CCSD(T)//ωB97X-D3(BJ) run on gas-phase DI channel e⁻ + CFClI2 → 2e⁻ + CFClI⁺ + I finished: reaction threshold energy from thermochemistry at 0 K = 9.70 eV
TASK on r2SCAN+rVV10 geometries run on a shorted capacitor of tetragonal (P4mm) BaTiO3 (001) between SrO-ended SrIrO3(001) electrodes, 17 cation planes thick, ending in TiO2, cubic perovskite SrIrO3 strained to fit the film, abrupt single-domain model (remark: not checked against measurements) finished: Ez in the film (+z along the out-of-plane polarization) = -2.2 MV/cm
r2SCAN+rVV10 run on clean AlN(0001)-(2×2) surface with Al adatoms, reaction NH3(g) → NH2* + H* (dissociative adsorption; NH2 goes to the Al rest atom and H to the Al adatom) at an adatom and the nearest rest atom (bare Al and bare Al), 1.00 nm² surface cell (remark: this method missed its lab check on barriers) finished: transition-state energy above the adsorbed reactants = 0.92 eV, ΔE‡ relative to separated reactants = -1.21 eV, activation energy of the backward reaction = 0.90 eV
DFT (PBEsol) run on titanium-doped ZrO2 in the polar Pca2_1 phase, Ti on 6.25% of cation sites, (001) film, 0% epitaxial strain, one Zr30Ti2O64 SQS supercell (remark: not checked against measurements) finished: orientationally averaged static dielectric constant, clamped cell = 29.2, κ along the surface normal of the film (static, fixed strain) = 31.0, average high-frequency dielectric constant ε∞ = 5.64, low-frequency dielectric constant along [100], the long axis, at constant strain = 24.4, strain-clamped static dielectric constant εbb = 32.3, κ along the polar axis c (static, fixed strain) = 31.0
DFT (PBEsol) run on nitrogen solute at the Σ3[1-10](111) symmetrical tilt grain boundary in body-centered cubic tungsten, areal solute density 1/0.70 nm⁻² (remark: only its sign in r2SCAN was checked against measurements) finished: change in Griffith work of interfacial separation per solute atom (Rice-Wang, negative if embrittling), solute at the energetically preferred site on either fracture surface = 0.24 eV
DFT (r2SCAN) run on 4H-SiC (P63mc) doped with 7.6×10²⁰ cm⁻³ Ga (1.56% of the Si sublattice), neutral dopants periodically arranged on hexagonal sites (4 C neighbors, symmetry 3m), undoped lattice constants from r2SCAN, SOC omitted (remark: the same calculation in HSE06 missed its lab check; another form is close in energy, and other methods may prefer it) finished: optical effective mass of holes m*_opt = 1.18 mₑ, ωp (unscreened) = 0.939 eV
RPBE run on Ge (Fd-3m), in shear on (110) along [001], other stresses relaxed finished: true (Cauchy) shear stress when sheared by 1.4% = 0.73 GPa, true (Cauchy) shear stress when sheared by 3.5% = 1.82 GPa, true (Cauchy) shear stress when sheared by 7% = 3.55 GPa, true (Cauchy) shear stress when sheared by 10.5% = 5.15 GPa, true (Cauchy) shear stress when sheared by 14% = 6.69 GPa, true (Cauchy) shear stress when sheared by 17.5% = 7.93 GPa
PBE0-D3(BJ)//ωB97X-D3(BJ) run on gas-phase ion-pair formation e⁻ + SnCl3(StBu) → SnCl2(StBu)⁺ + Cl⁻ + e⁻ (remark: not checked against measurements) finished: reaction threshold energy from thermochemistry at 0 K = 7.57 eV
HSE06 ΔSCF run on Al2O3 on As-terminated GaAs(001), O atom (bonded to 3 Al at 1.78 to 1.93 Å; 2.6 Å into the amorphous Al2O3 from the interface) in a stack (remark: atoms' shifts narrowly missed their lab check; one small model of the interface) finished: O 1s binding energy shift relative to the average inside the amorphous Al2O3 = 0.04 eV
r2SCAN+SOC run on B6Ni12Sr (R-3m), after r2SCAN structural relaxation finished: average Fermi velocity = 3.00 ×10⁵ m/s
transition-state theory on rev-vdW-DF2//r2SCAN+rVV10 run on methylated amorphous SiO2 with 2.8 Si-CH3/nm² and 1.4 OH/nm² (model of SiOCH), reaction PH2(tBu) → C4H10P* + H* (by P-H scission, with the H going to the surface's O, opening one of the surface's Si-O bonds; PH2(tBu) = (tert-butyl)phosphine), 1.45 nm² supercell, gas pressure 10 Pa (remark: this method missed its lab check on sticking probabilities; one patch of a glass that a learned potential made; the slab may have a lower form; with estimated vibrations) finished: log10(k/s⁻¹) from the adsorbed state at 250 °C = -16.3
DFT (PBEsol) run on Σ7 (321)[-111] symmetric tilt grain boundary in bcc Mo (remark: the same calculation in r2SCAN missed its lab check) finished: grain-boundary energy, γGB = 1.946 J m-2
HSE06 on r2SCAN+rVV10 geometries run on polar orthorhombic (Pca21) ZrO2 with Ta on 12.5% of the cation sites and N on 6.25% of the anion sites, stress-free, one quasi-random Zr28Ta4O60N4 cell, uniform polarization reversal through the tetragonal structure finished: computed band-gap energy (at the transition state) = 4.8 eV
hybrid DFT (HSE06) run on interstitial H near the interface of amorphous Al2O3 on amorphous SiO2, 0.3 Å into the amorphous SiO2 from interface 2, bonded to 1 O at charge +1, bonded to 1 Al at charge -1 (remark: one site in one model; the H stays a proton, with its electrons on the stack's own atoms; this method missed its lab check) finished: Hubbard U of the defect level, U_eff, with q = 0 as the middle charge state = -2.64 eV
r2SCAN with HSE06 band edges run on ordered Hf0.5Zr0.5O2 (Cmmm), Gd at the Zr position (GdZr) (remark: a further charge may be stable; this method missed its lab check) finished: highest stable charge state = 0.00 e, lower limit of the stable charge states = -1 e
r2SCAN+rVV10 run on isolated Ag atom adsorbed on the clean α-Al2O3(0001) surface (remark: this method missed its lab check on metal adatoms) finished: E_ads (vs. isolated atom, negative = bound) = -0.888 eV
rev-vdW-DF2//r2SCAN+rVV10 run on amorphous Si3N4 with 4.3 NH2 and 4.3 NH per nm², reaction [C2H3O2]* + Ru(dmbd)(CO)3 → [C2H3O2]Ru(dmbd)(CO)2* + CO (Ru(dmbd)(CO)3 = tricarbonyl(2,3-dimethylbutadiene)ruthenium) at a full inhibitor layer of acetic acid (bound by AcOH + NH2* → C2H3O2* + NH3; 4.3 per nm²), less one molecule per cell,, 1.16 nm² cell (remark: not checked against measurements; an unconfirmed saddle; its edge-sharing tetrahedra may be unusually reactive; one patch of a glass that a learned potential made; the slab has a lower form) finished: apparent barrier (transition state vs. separated reactants) = 1.14 eV, ΔE‡ (from the adsorbed state) = 1.82 eV
HSE06 on r2SCAN geometries run on a-In–Ga–Zn–O with cation ratio In:Ga:Zn = 1:1:4, O atom (bonded to 1 In and 2 Zn; to 1 In and 3 Zn without the defect; 2.42 Å from the defect) at interstitial H (charge -1; as a hydroxyl; nearest metals Zn at 2.4 Å, Zn at 2.6 Å, Zn at 2.6 Å, Ga at 2.7 Å and In at 2.7 Å) (remark: such values missed their lab check; a learned potential made the glass; the structure isn't a minimum in HSE06; it may ionize in a larger cell; metals trap two of the electrons, and in HSE06 such forms are almost never as stable as charge +1) finished: ¹⁷O C_Q = -3.64 MHz
ωB97X-D3(BJ) run on gaseous MnMe2, name: dimethylmanganese finished: ZPVE = 1.858 eV
ωB97M-V/C-PCM//B3LYP-D4 run on Si-H oxidation step for SiGe in aqueous PAA (peracetic acid) modeled with the SiH2(GeH3)-H cluster, explicit solvation by 3 extra waters, 1 molar etchant, oxidation in more than one elementary step (remark: this method missed its lab check) finished: Gibbs free energy of the reactant complex relative to the separated reactants at 25 °C = 36.7 kJ mol⁻¹, G_rel of the intermediate (adduct, 25 °C, separated reactants as reference) = 94.3 kJ mol⁻¹, ΔG‡ of TS2 for H transfer with O–H formation, Si–H cleavage and O–O cleavage at 25 °C, measured from the separated reactants = 145.8 kJ mol⁻¹, relative Gibbs energy of the post-reaction complex (25 °C, separated reactants as zero) = -390.4 kJ mol⁻¹
r2SCAN+rVV10//rev-vdW-DF2 run on the reaction Ir(C2H4)2Cp(g) + 49/2 O3(g) → Ir(s) + 9 CO2(g) + 49/2 O2(g) + 13/2 H2O(g) (remark: this method missed its lab check, putting depositions too far uphill) finished: electronic contribution to the reaction energy = -96.09 eV, Gibbs reaction energy at 200 °C, all gases at 1 bar each = -105.59 eV, Gibbs reaction energy at 300 °C, all gases at 1 bar each = -107.66 eV, Gibbs reaction energy at 400 °C, all gases at 1 bar each = -109.69 eV
DFT (r2SCAN) run on F on O's site in amorphous Ga2O3, charge -1, as a fluoride ion, with two electrons trapped near it, with F bonded to Ga at 1.90 Å, Ga at 2.01 Å (remark: a learned potential made the glass) finished: highest harmonic vibrational frequency of the defect atoms (host fixed) = 401 cm-1, Bader charge on that F atom = -0.81 e
PBEsol + non-self-consistent spin-orbit coupling run on Pt (Fm-3m), suspended (110)-oriented film, 1.11 nm in thickness,, 8 monolayers, 300 K, transport along [1-10] (remark: not checked against measurements) finished: width-normalised ballistic conductance for a chemical potential shift of -0.2 eV = 18.7 G₀/nm, width-normalised ballistic conductance for a chemical potential shift of -0.1 eV = 19.3 G₀/nm, width-normalised ballistic conductance for a chemical potential shift of +0.1 eV = 18.3 G₀/nm, width-normalised ballistic conductance for a chemical potential shift of +0.2 eV = 17.5 G₀/nm
r2SCAN + T-matrix and Boltzmann transport run on diamond cubic Si (Fd-3m), substitutional Zn atom (ZnSi), -2 charge state, 1 × 10²⁰ defects per cm³, excluding phonon scattering by free carriers (remark: this method missed its lab check on dopants that give free carriers) finished: lattice thermal conductivity (T = 300 K, boundary mean free path Λb = 20 nm) = 13.3 W m⁻¹ K⁻¹, lattice thermal conductivity (T = 300 K, boundary mean free path Λb = 100 nm) = 25.9 W m⁻¹ K⁻¹, lattice thermal conductivity (T = 300 K, boundary mean free path Λb = 1000 nm) = 43.3 W m⁻¹ K⁻¹
DFT (r2SCAN) run on AlPt (P2_13), suspended (110)-oriented film, 1.03 nm in thickness,, 18-atomic-layer slab, Al-terminated on both sides, unrelaxed spacing of 0.65 Å to the subsurface Al/Pt layer, T = 300 K, transport along [001] (remark: not checked against measurements) finished: width-normalised ballistic conductance for a chemical potential shift of -0.2 eV = 5.64 G₀/nm, width-normalised ballistic conductance for a chemical potential shift of -0.1 eV = 5.28 G₀/nm, width-normalised ballistic conductance for a chemical potential shift of +0.1 eV = 4.89 G₀/nm, width-normalised ballistic conductance for a chemical potential shift of +0.2 eV = 4.87 G₀/nm
rev-vdW-DF2 run on CH2CN adsorbed on Cu(111) (remark: this method missed its lab check) finished: ΔE_form with CH4, NH3 and H2 gases as the energy reference = 3.69 eV
harmonic transition-state theory on RPBE//rev-vdW-DF2 run on reaction Ti(CH3)2Cp2* → Ti(cyclo[CCHCHCHCH])(CH3)2(Cp)* + H* on Al-terminated Al3Ti(110) precovered with 2.7 CH3CH(CH2)CH3 per nm², 1.87 nm² surface supercell (remark: the barrier may be too high, as the path starts above the reactants' lowest state; may be too fast, as any rise to the separated fragments isn't counted) finished: log10 of the reactive sticking probability at 300 °C, assuming no blocking by the layer = -32.5
hybrid DFT (HSE06) run on polar orthorhombic (Pca21) Hf0.5Zr0.5O2 with Gd on 12.5% of the cation sites and compensating vacancies on 3.12% of the O sites, cell and ions relaxed to zero stress, single Hf14Zr14Gd4O62 SQS cell (remark: not checked against measurements) finished: bulk modulus K (VRH) = 196 GPa, Hill average of the shear modulus, μH = 88 GPa
DFT (r2SCAN) run on a-In–Ga–Zn–O with cation ratio In:Ga:Zn = 2:1:1, O atom (bonded to 2 In, 1 Ga and 1 Zn at 1.85 to 2.17 Å), quenched, defect-free, sample ID 1 (remark: such values missed their lab check; a learned potential made the glass; the sign means little, as η is near 1) finished: ¹⁷O C_Q = 2.12 MHz, electric-field-gradient (EFG) asymmetry η = 0.94
PBE0-D3(BJ)//ωB97X-D3(BJ) run on gas-phase electron-impact dissociative ionization AsOI + e⁻ → O⁺ + AsI + 2e⁻ (remark: not checked against measurements) finished: reaction threshold energy from thermochemistry at 0 K = 18.63 eV
HSE06-D3(BJ) on r2SCAN+rVV10 geometries run on one Se atom on free-standing monolayer 1H-WS2 with one S vacancy in the upper face (remark: r2SCAN+rVV10 missed the one such barrier measured; bonds of the sheet break open; the guest pulls one of the sheet's atoms from its place; the atom probably desorbs more easily than it passes; partly strain, at r2SCAN+rVV10's lattice constant) finished: barrier to pass through the sheet from where it lands (from above) = 8.65 eV, barrier to pass through the sheet from where it lands (from below) = 4.34 eV
hybrid DFT (HSE06) run on In-site Ti with added H close to the a-HfO2/a-In2O3 interface, d_int = 3.0 Å (in a-In2O3, from interface #1) (remark: one site in one model) finished: net spin moment, q = +4 = 0.00 μ_B